DFT results

interstitial O in amorphous In-Zn oxide (In:Zn = 5:1) (at a site where it rests at charge 0 as a peroxide ion, with O bonded to In at 2.26 Å, In at 2.33 Å, and O bonded to Zn at 2.06 Å, In at 2.29 Å, In at 2.36 Å) was studied in HSE06 (remark: a learned potential made the glass; not checked against measurements, and a related check on crystals missed; the RPA puts such levels lower in energy; one site in one model; includes a lasting rearrangement of the glass), where its E_CBM - E(-2/0) equals 0.49 eV.
An interstitial H atom in 2H-MoS2 was studied in HSE06 (remark: a charge may not be stable; not checked against measurements), where its E_CBM - E(0/+1) equals 0.40 eV and its E_CBM - E(-1/0) equals 0.17 eV.
interstitial O in amorphous In-Ga oxide (In:Ga = 1:2) (at a site where it rests at charge 0 as a peroxide ion, with O bonded to Ga at 1.95 Å, In at 2.25 Å, and O bonded to Ga at 1.97 Å, In at 2.30 Å) was studied in r2SCAN (remark: a learned potential made the glass; not checked against measurements, and a related check on crystals missed; a single hole may be bound too weakly; one site in one model; includes a lasting rearrangement of the glass; a lower form of another sort isn't counted), where its E_CBM - E(-1/0) equals 0.69 eV and its E(-1/0) - E_VBM equals 1.03 eV.
the N dopant at the O site of amorphous Ga-Zn-O with cation ratio Ga:Zn = 1:1 (avg. over sites) was studied in r2SCAN (remark: a learned potential made the glass; not checked against measurements, and a related check on crystals missed; the RPA puts such levels lower in energy), where its E_CBM - E(-1/+1) equals 1.16 eV.
O interstitial in amorphous In2O3 (site whose q = 0 relaxed structure is a peroxide, In–O distances 2.21 and 2.42 Å to one O and 2.25, 2.32 and 2.56 Å to its partner) was studied in r2SCAN (remark: a learned potential made the glass; not checked against measurements, and a related check on crystals missed; the RPA puts such levels lower in energy; one site in one model), where its E_CBM - E(-2/0) equals 0.73 eV.
interstitial hydrogen in amorphous indium silicon oxide (In:Si = 14:1) (avg. over sites) was studied in DD-PBE0 (remark: a learned potential made the glass; not checked against measurements), where its depth of the (+1/-1) level below the conduction band edge with only the hydride included in charge state -1 equals -1.12 eV.